{"compound": "ScGe₂SbS₅", "system": "two-dimensional crystal, +1.5% equibiaxial in-plane strain", "method": "HSE06", "calculated smallest valence-to-conduction band gap at the same k-point [eV]": 1.184}
{"compound": "orthorhombic NbCrS₄", "space_group": "No. 65", "system": "ε_[001] = +2%, uniaxial", "method": "PBEsol", "longest Cr bond length in the first coordination shell [Å]": 2.353, "⟨ε⊥⟩ [%]": -0.502}
{"compound": "tetragonal Sn₅CuNi₄", "space_group": "No. 83", "method": "r2SCAN", "enthalpy of formation [eV atom⁻¹]": 0.16}
{"compound": "tetragonal NiPtFe₆", "space_group": "No. 123", "system": "(110) plane strained biaxially by -0.75%", "method": "LDA", "near-Fermi-level density of states (DOS, window half-width ≈ 0.2 eV) [states/eV per atom]": 1.049, "electron spin polarization in an energy window around EF [%]": -53.07, "largest atomic spin magnetic moment [μB]": 2.646}